Calculated properties

formula; space group; method; remark; heat of formation [eV atom⁻¹]
CrPt5; P4/mmm; MS-B86bl; doubtful: it includes the strain energy of another functional's geometry; -0.12
Ti3S5Se; Cm; HSE06+D3(BJ); -; -1.54
CaLa2Zn3; P4/mmm; HSE06 hybrid DFT; -; -0.30
Ni5GeGa; P4/mmm; AM05; -; -0.22
LiAgIn2Se3Te; P1; r2SCAN meta-GGA; -; -0.73
KAg2YCl6; R-3; DFT-LDA; -; -1.66
Ca2Rh3Sb; R-3m; PET-OMAD-S (machine-learned potential); -; -0.62
LaGaSeS; Pm; MACE-MPA-0 (machine-learned potential); -; -1.40
Ir2NiCuAl4; Cmmm; r2SCAN+rVV10; -; -0.73
Sn3Ge3Pb2; R3m; DFT-LDA; -; 0.12
Rb2TiCl2I4; C2/m; HSE06 hybrid DFT; -; -1.50
tetragonal AgInS2; -; HSE06 hybrid DFT; -; -0.55
Ga3AlP3As; Amm2; r2SCAN+D3(BJ); -; -0.54
ZrHfGe2Sb2; P4mm; r2SCAN meta-GGA; -; -0.59
MnZn3Se4; P-43m; r2SCAN meta-GGA; -; -0.75
TiIrSi2; Pmc21; DFT (PBEsol); -; -0.59